Calculated properties

Task: estimate the GGA-PBEsol result for MgCd3Sc6Ag2 (I4mm).
Answer: DOS within ~0.4 eV of EF 1.020 states/eV per atom, polycrystalline shear modulus in the Voigt-Reuss-Hill approximation 36.40 GPa, VRH-averaged elastic modulus E 94.02 GPa, ω_max(Γ) of the simulation cell 260.3 cm-1, mixing energy relative to Mg₂Sc₃Ag and Cd₂Sc₃Ag in the P4/mmm structure -3.980 meV/atom and Poisson's ratio from the Hill-averaged bulk and shear moduli 0.292

Task: estimate the HSE result for Nb2TiSnS4Se4 (C2/m) (remark: doubtful: it includes the strain energy of another functional's geometry).
Answer: mixing energy relative to NbSnS₂Se₂ and NbTiS₂Se₂ in the P3̄m1 structure 25.61 meV/atom

Q: What does optPBE-vdW give for a (100)-oriented surface of AuKSe (Cmcm) (9.7 Å film)?
A: The EA is 2.92 eV.

Q: What does WC give for a (001)-oriented surface of Cu₄Pt₂La₃ (C2/m) (8.0 Å film)?
A: The DOS within ~0.2 eV of EF is 0.725 states/eV per atom.

Task: estimate the GGA-PBEsol result for a (101̄0)-oriented surface of Al₃RuSc₂ (P6₃/mmc) (9.1 Å film).
Answer: DOS within ~0.2 eV of EF 0.825 states/eV per atom

Q: What does GGA-PBEsol give for a (112̄0)-oriented surface of AlCoIr₂ (P3m1) (6.8 Å film)?
A: The workfunction is 4.57 eV.

Task: estimate the r²SCAN+rVV10 result for a (0001)-oriented surface of Ni₃Mn (P6₃/mmc) (6.1 Å film).
Answer: surface energy γ 2.39 J/m2

Task: estimate the r²SCAN result for a (112̄0)-oriented surface of EuCsS₂ (R3̄m) (8.3 Å film).
Answer: surface energy γ 0.51 J/m2

Q: What does HSE give for a (101)-oriented surface of AgPtZr₄ (P4/mmm) (9.5 Å film)?
A: The workfunction is 3.12 eV.

Q: What does HSE give for a (101̄0)-oriented surface of AgAu₅ (P6̄2m) (8.6 Å film)?
A: The calculated bandgap is 0.00 eV.

Q: What does GGA-PBEsol give for V3Cr4 (R3m)?
A: The mean atomic volume is 11.8 Å3/atom.

Task: estimate the mBEEF result for a (112̄0)-oriented surface of ZnCdBeTe₃ (P3m1) (8.5 Å film).
Answer: calculated bandgap 2.28 eV

Q: What does AM05 give for Be substituting for Al in Pt3Al (Pm-3m) (1 in 8)?
A: The DOS within ~0.4 eV of EF is 0.630 states/eV per atom.

Q: What does GGA-PBEsol give for In substituting for Cd in MgCdZnO3 (C2/m) (12.5% In)?
A: The calculated widest DOS gap near the Fermi level EF is 0.472 eV and the calculated HOMO-LUMO gap is 0.000 eV.

Task: estimate the MS-PBEl result for a neutral Ag-on-Cl antisite in Cs2AgPbCl6 (I4/m) (40-atom cell).
Answer: DOS within ~0.4 eV of EF 0.155 states/eV per atom

Q: What does r²SCAN+SOC give for a Sb_{Sn} center (10-fold site) in Sn₄AgPd₂ (R3̄m) (1 in 16) (remark: doubtful: it includes the strain energy of another functional's geometry)?
A: The energy of substitution is 0.18 eV.